DFT results

According to a collision-limit estimate on CCSD(T)//PBE0-D3(BJ), the gas-phase reaction [BaEt2]2 → 2 BaEt2 (remark: not checked against measurements) has a log10 of an upper bound on the high-pressure rate constant in s⁻¹ (200 °C) of -3.5, a log10 of an upper bound on the high-pressure rate constant in s⁻¹ (300 °C) of 0.5 and a log10 of an upper bound on the high-pressure rate constant in s⁻¹ (400 °C) of 3.3. At the a collision-limit estimate on ωB97M-V//PBE0-D3(BJ) level, the gas-phase reaction SnMe3Et → SnMe2Et + Me (remark: not checked against measurements) shows a log10 of an upper bound on the high-pressure rate constant in s⁻¹ (200 °C) of -14.1, a log10 of an upper bound on the high-pressure rate constant in s⁻¹ (300 °C) of -8.5 and a log10 of an upper bound on the high-pressure rate constant in s⁻¹ (400 °C) of -4.5. According to a collision-limit estimate on ωB97M-V//PBE0-D3(BJ), the gas-phase reaction TaF4(OiPr) → TaF3(OiPr) + F (remark: not checked against measurements) has a log10 of an upper bound on the high-pressure rate constant in s⁻¹ (200 °C) of -46.9, a log10 of an upper bound on the high-pressure rate constant in s⁻¹ (300 °C) of -35.7 and a log10 of an upper bound on the high-pressure rate constant in s⁻¹ (400 °C) of -27.8. At the a collision-limit estimate on r²SCAN-D4//PBE0-D3(BJ) level, the gas-phase reaction ZrCl3(OiPr) → ZrCl2(OiPr) + Cl (remark: not checked against measurements) shows a log10 of an upper bound on the high-pressure rate constant in s⁻¹ (200 °C) of -36.9, a log10 of an upper bound on the high-pressure rate constant in s⁻¹ (300 °C) of -27.5 and a log10 of an upper bound on the high-pressure rate constant in s⁻¹ (400 °C) of -20.9. At the a collision-limit estimate on ωB97M(2)//PBE0-D3(BJ) level, the gas-phase reaction BCl2(NH2) → BCl2 + NH2 (remark: not checked against measurements) shows a log10 of an upper bound on the high-pressure rate constant in s⁻¹ (200 °C) of -44.2, a log10 of an upper bound on the high-pressure rate constant in s⁻¹ (300 °C) of -33.2 and a log10 of an upper bound on the high-pressure rate constant in s⁻¹ (400 °C) of -25.5. According to a collision-limit estimate on r²SCAN-D4//PBE0-D3(BJ), the gas-phase reaction [GaMe2(OEt)]2 → 2 GaMe2(OEt) (remark: not checked against measurements) has a log10 of an upper bound on the high-pressure rate constant in s⁻¹ (200 °C) of -0.3, a log10 of an upper bound on the high-pressure rate constant in s⁻¹ (300 °C) of 3.2 and a log10 of an upper bound on the high-pressure rate constant in s⁻¹ (400 °C) of 5.7. According to a collision-limit estimate on ωB97M-V//PBE0-D3(BJ), the gas-phase reaction TiCl3(OH) → TiCl3 + OH (remark: not checked against measurements) has a log10 of an upper bound on the high-pressure rate constant in s⁻¹ (200 °C) of -27.7, a log10 of an upper bound on the high-pressure rate constant in s⁻¹ (300 °C) of -20.0 and a log10 of an upper bound on the high-pressure rate constant in s⁻¹ (400 °C) of -14.5. According to a collision-limit estimate on CCSD(T)//PBE0-D3(BJ), the gas-phase reaction Si(CH2Ph)F3 → SiF3 + CH2Ph (remark: not checked against measurements) has a log10 of an upper bound on the high-pressure rate constant in s⁻¹ (200 °C) of -21.0, a log10 of an upper bound on the high-pressure rate constant in s⁻¹ (300 °C) of -13.9 and a log10 of an upper bound on the high-pressure rate constant in s⁻¹ (400 °C) of -8.9. According to a collision-limit estimate on ωB97M-V//PBE0-D3(BJ), the gas-phase reaction Si2Cl6 → Si(SiCl3)Cl2 + Cl (remark: not checked against measurements) has a log10 of an upper bound on the high-pressure rate constant in s⁻¹ (200 °C) of -31.9, a log10 of an upper bound on the high-pressure rate constant in s⁻¹ (300 °C) of -23.2 and a log10 of an upper bound on the high-pressure rate constant in s⁻¹ (400 °C) of -17.0. At the a collision-limit estimate on r²SCAN-D4//PBE0-D3(BJ) level, the gas-phase reaction SePh2 → SePh + Ph (remark: not checked against measurements) shows a log10 of an upper bound on the high-pressure rate constant in s⁻¹ (200 °C) of -12.1, a log10 of an upper bound on the high-pressure rate constant in s⁻¹ (300 °C) of -6.6 and a log10 of an upper bound on the high-pressure rate constant in s⁻¹ (400 °C) of -2.7. According to a collision-limit estimate on CCSD(T)//PBE0-D3(BJ), the gas-phase reaction NbCl5(NMe3) → NbCl5 + NMe3 (remark: not checked against measurements) has a log10 of an upper bound on the high-pressure rate constant in s⁻¹ (200 °C) of 8.1, a log10 of an upper bound on the high-pressure rate constant in s⁻¹ (300 °C) of 10.0 and a log10 of an upper bound on the high-pressure rate constant in s⁻¹ (400 °C) of 11.3. According to a collision-limit estimate on CCSD(T)//PBE0-D3(BJ), the gas-phase reaction AsMe2(iPr) → AsMe2 + iPr (remark: not checked against measurements) has a log10 of an upper bound on the high-pressure rate constant in s⁻¹ (200 °C) of -8.3, a log10 of an upper bound on the high-pressure rate constant in s⁻¹ (300 °C) of -3.4 and a log10 of an upper bound on the high-pressure rate constant in s⁻¹ (400 °C) of 0.1. According to a collision-limit estimate on ωB97M-V//PBE0-D3(BJ), the gas-phase reaction AsCl2(SMe) → AsCl2 + SMe (remark: not checked against measurements) has a log10 of an upper bound on the high-pressure rate constant in s⁻¹ (200 °C) of -7.5, a log10 of an upper bound on the high-pressure rate constant in s⁻¹ (300 °C) of -2.9 and a log10 of an upper bound on the high-pressure rate constant in s⁻¹ (400 °C) of 0.3. According to a collision-limit estimate on PBE0-D3(BJ), the gas-phase reaction GeH2Cl2 → GeHCl2 + H (remark: not checked against measurements) has a log10 of an upper bound on the high-pressure rate constant in s⁻¹ (200 °C) of -18.5, a log10 of an upper bound on the high-pressure rate constant in s⁻¹ (300 °C) of -12.3 and a log10 of an upper bound on the high-pressure rate constant in s⁻¹ (400 °C) of -7.9. According to a collision-limit estimate on CCSD(T)//PBE0-D3(BJ), the gas-phase reaction Ag(hfac)(PF3) → Ag(hfac) + PF3 (hfac: hexafluoroacetylacetonato) (remark: not checked against measurements) has a log10 of an upper bound on the high-pressure rate constant in s⁻¹ (200 °C) of 6.8, a log10 of an upper bound on the high-pressure rate constant in s⁻¹ (300 °C) of 8.8 and a log10 of an upper bound on the high-pressure rate constant in s⁻¹ (400 °C) of 10.2. At the a collision-limit estimate on CCSD(T)//PBE0-D3(BJ) level, the gas-phase reaction MnEt(CO)5 → Mn(CO)5 + Et (remark: not checked against measurements; a large T1 diagnostic) shows a log10 of an upper bound on the high-pressure rate constant in s⁻¹ (200 °C) of -1.8, a log10 of an upper bound on the high-pressure rate constant in s⁻¹ (300 °C) of 1.9 and a log10 of an upper bound on the high-pressure rate constant in s⁻¹ (400 °C) of 4.6.